Crystal; Space group; Case; Method; Remark; Result
4H-SiC; P63mc; W on Si's site, 4H polytype, quasi-cubic (k) Si site, neutral, 2 unpaired electrons, 1e20 defects/cm³; r2SCAN + T-matrix and Boltzmann transport; "this method missed its lab check; leaves out scattering by the defect's spin or reorientation"; "average phonon-defect scattering rate at 2 THz due to force-constant changes only 0.19 ns⁻¹; average phonon-defect scattering rate at 3 THz due to force-constant changes only 1.1 ns⁻¹; average phonon-defect scattering rate at 4 THz due to force-constant changes only 5.0 ns⁻¹; average phonon-defect scattering rate at 6 THz due to force-constant changes only 120 ns⁻¹; average phonon-defect scattering rate at 8 THz due to force-constant changes only 110 ns⁻¹; average phonon-defect scattering rate at 12 THz due to force-constant changes only 46 ns⁻¹"
zinc-blende GeSi; F-43m; Re on Si's site, ordered model, charge -1, no free-carrier scattering, 1e20 defects/cm³; r2SCAN + T-matrix and Boltzmann transport; "this method missed its lab check on dopants that give free carriers; the real, disordered material conducts heat much less well"; "average phonon-defect scattering rate at 0.5 THz due to force-constant changes only 0.0053 ns⁻¹; average phonon-defect scattering rate at 1 THz due to force-constant changes only 0.088 ns⁻¹; average phonon-defect scattering rate at 1.5 THz due to force-constant changes only 0.53 ns⁻¹; average phonon-defect scattering rate at 2 THz due to force-constant changes only 2.6 ns⁻¹; average phonon-defect scattering rate at 3 THz due to force-constant changes only 49 ns⁻¹; average phonon-defect scattering rate at 4 THz due to force-constant changes only 31 ns⁻¹"
zinc-blende gallium(III) arsenide; -; N interstitial, defects of charge -1 at 1 × 10²⁰ cm⁻³, no scattering by free electrons or holes; HSE06 (partly with r2SCAN force constants) + T-matrix and Boltzmann transport; "the same calculation in r2SCAN missed its lab check on dopants that give free carriers; the defect's scattering is probably a little low; from a small supercell, whose images affect the defect strongly; rough, as an atom is too loosely held to be harmonic"; "average phonon-defect scattering rate at 0.5 THz due to force-constant changes only 0.20 ns⁻¹; average phonon-defect scattering rate at 1 THz due to force-constant changes only 7.4 ns⁻¹; average phonon-defect scattering rate at 1.5 THz due to force-constant changes only 110 ns⁻¹; average phonon-defect scattering rate at 2 THz due to force-constant changes only 70 ns⁻¹; average phonon-defect scattering rate at 3 THz due to force-constant changes only 51 ns⁻¹; average phonon-defect scattering rate at 4 THz due to force-constant changes only 9.7 ns⁻¹"
B3 aluminum arsenide; -; Mo-on-Al substitution, defect density 1e20 cm-3, +1 charge state, 2 unpaired spins, electron-phonon scattering not included; r2SCAN + T-matrix and Boltzmann transport; "this method missed its lab check on dopants that give free carriers; the defect's scattering is probably a little low; leaves out scattering by the defect's spin or reorientation"; "average phonon-defect scattering rate at 0.5 THz due to force-constant changes only 0.0092 ns⁻¹; average phonon-defect scattering rate at 1 THz due to force-constant changes only 0.16 ns⁻¹; average phonon-defect scattering rate at 1.5 THz due to force-constant changes only 0.93 ns⁻¹; average phonon-defect scattering rate at 2 THz due to force-constant changes only 3.4 ns⁻¹; average phonon-defect scattering rate at 3 THz due to force-constant changes only 27 ns⁻¹; average phonon-defect scattering rate at 4 THz due to force-constant changes only 32 ns⁻¹"
zinc-blende boron phosphide; F4̄3m; Ti-on-B substitution, off-centre Ti configuration, q = +1, n_def = 1 × 10^20 cm^-3, phonon–electron scattering omitted; PBEsol (partly with r2SCAN force constants) + T-matrix and Boltzmann transport; "the same calculation in r2SCAN missed its lab check on dopants that give free carriers; from a small supercell, whose images affect the defect strongly"; "average phonon-defect scattering rate at 1.5 THz due to force-constant changes only 0.16 ns⁻¹; average phonon-defect scattering rate at 2 THz due to force-constant changes only 0.52 ns⁻¹; average phonon-defect scattering rate at 3 THz due to force-constant changes only 3.0 ns⁻¹; average phonon-defect scattering rate at 4 THz due to force-constant changes only 12 ns⁻¹; average phonon-defect scattering rate at 6 THz due to force-constant changes only 180 ns⁻¹; average phonon-defect scattering rate at 8 THz due to force-constant changes only 150 ns⁻¹"
wurtzite gallium(III) nitride; P6₃mc; P-on-Ga substitution, defects of charge +2 at 1 × 10²⁰ cm⁻³, no scattering by free electrons or holes; HSE06 (partly with r2SCAN force constants) + T-matrix and Boltzmann transport; "the same calculation in r2SCAN missed its lab check on dopants that give free carriers; the defect's scattering is probably a little low"; "average phonon-defect scattering rate at 1 THz due to force-constant changes only 0.0092 ns⁻¹; average phonon-defect scattering rate at 1.5 THz due to force-constant changes only 0.055 ns⁻¹; average phonon-defect scattering rate at 2 THz due to force-constant changes only 0.22 ns⁻¹; average phonon-defect scattering rate at 3 THz due to force-constant changes only 1.8 ns⁻¹; average phonon-defect scattering rate at 4 THz due to force-constant changes only 12 ns⁻¹; average phonon-defect scattering rate at 6 THz due to force-constant changes only 65 ns⁻¹"
ZnInGaO4; R3m; Ta on In's site, ordered model, charge +2, no free-carrier scattering, 1e20 defects/cm³; HSE06 (partly with r2SCAN force constants) + T-matrix and Boltzmann transport; "the same calculation in r2SCAN missed its lab check on dopants that give free carriers; the defect's scattering is probably a little low; the real, disordered material conducts heat much less well"; "average phonon-defect scattering rate at 0.5 THz due to force-constant changes only 0.014 ns⁻¹; average phonon-defect scattering rate at 1 THz due to force-constant changes only 0.20 ns⁻¹; average phonon-defect scattering rate at 1.5 THz due to force-constant changes only 1.3 ns⁻¹; average phonon-defect scattering rate at 2 THz due to force-constant changes only 32 ns⁻¹; average phonon-defect scattering rate at 3 THz due to force-constant changes only 59 ns⁻¹; average phonon-defect scattering rate at 4 THz due to force-constant changes only 80 ns⁻¹"
α-aluminum oxide; R3̄c; H-on-O substitution, defects of charge +1 at 1 × 10²⁰ cm⁻³, no scattering by free electrons or holes; r2SCAN + T-matrix and Boltzmann transport; "this method missed its lab check on dopants that give free carriers; the defect's scattering is probably a little low"; "average phonon-defect scattering rate at 2 THz due to force-constant changes only 0.28 ns⁻¹; average phonon-defect scattering rate at 3 THz due to force-constant changes only 1.5 ns⁻¹; average phonon-defect scattering rate at 4 THz due to force-constant changes only 5.8 ns⁻¹; average phonon-defect scattering rate at 6 THz due to force-constant changes only 70 ns⁻¹; average phonon-defect scattering rate at 8 THz due to force-constant changes only 76 ns⁻¹; average phonon-defect scattering rate at 12 THz due to force-constant changes only 81 ns⁻¹"
diamond (carbon); -; W substitutional, defect charge +1, spin moment 1 μ_B, 1×10²⁰ defects per cm³, phonon-electron scattering not included; HSE06 (partly with r2SCAN force constants) + T-matrix and Boltzmann transport; "the same calculation in r2SCAN missed its lab check on dopants that give free carriers; leaves out scattering by the defect's spin or reorientation; rough, as its electronic state depends on the k-points; the force constants are rough"; "average phonon-defect scattering rate at 4 THz due to force-constant changes only 3.5 ns⁻¹; average phonon-defect scattering rate at 6 THz due to force-constant changes only 34 ns⁻¹; average phonon-defect scattering rate at 8 THz due to force-constant changes only 290 ns⁻¹; average phonon-defect scattering rate at 12 THz due to force-constant changes only 330 ns⁻¹; average phonon-defect scattering rate at 16 THz due to force-constant changes only 240 ns⁻¹; average phonon-defect scattering rate at 24 THz due to force-constant changes only 130 ns⁻¹"
BN (boron nitride); F4̄3m; H-on-N substitution, 1×10²⁰ cm⁻³ defects in the -2 charge state, H displaced on relaxation into an interstitial–vacancy-like pair, without phonon–carrier scattering; PBEsol (partly with r2SCAN force constants) + T-matrix and Boltzmann transport; "the same calculation in r2SCAN missed its lab check on dopants that give free carriers; the defect's scattering is probably a little low; from a small supercell, whose images affect the defect strongly; rough, as a distortion around the defect is nearly unstable"; "average phonon-defect scattering rate at 3 THz due to force-constant changes only 0.70 ns⁻¹; average phonon-defect scattering rate at 4 THz due to force-constant changes only 3.3 ns⁻¹; average phonon-defect scattering rate at 6 THz due to force-constant changes only 77 ns⁻¹; average phonon-defect scattering rate at 8 THz due to force-constant changes only 76 ns⁻¹; average phonon-defect scattering rate at 12 THz due to force-constant changes only 160 ns⁻¹; average phonon-defect scattering rate at 16 THz due to force-constant changes only 140 ns⁻¹"
alpha-gallium(III) oxide; -; Ge-on-Ga substitution, defects of charge +1 at 1 × 10²⁰ cm⁻³, no scattering by free electrons or holes; r2SCAN + T-matrix and Boltzmann transport; "this method missed its lab check on dopants that give free carriers; the defect's scattering is probably a little low"; "average phonon-defect scattering rate at 1.5 THz due to force-constant changes only 0.067 ns⁻¹; average phonon-defect scattering rate at 2 THz due to force-constant changes only 0.32 ns⁻¹; average phonon-defect scattering rate at 3 THz due to force-constant changes only 3.6 ns⁻¹; average phonon-defect scattering rate at 4 THz due to force-constant changes only 22 ns⁻¹; average phonon-defect scattering rate at 6 THz due to force-constant changes only 14 ns⁻¹; average phonon-defect scattering rate at 8 THz due to force-constant changes only 36 ns⁻¹"
zinc-blende gallium(III) phosphide; -; Mg interstitial, defects of charge +2 at 1 × 10²⁰ cm⁻³, no scattering by free electrons or holes; r2SCAN + T-matrix and Boltzmann transport; "this method missed its lab check on dopants that give free carriers; the defect's scattering is probably a little low"; "average phonon-defect scattering rate at 0.5 THz due to force-constant changes only 0.0024 ns⁻¹; average phonon-defect scattering rate at 1 THz due to force-constant changes only 0.053 ns⁻¹; average phonon-defect scattering rate at 1.5 THz due to force-constant changes only 0.43 ns⁻¹; average phonon-defect scattering rate at 2 THz due to force-constant changes only 2.7 ns⁻¹; average phonon-defect scattering rate at 3 THz due to force-constant changes only 58 ns⁻¹"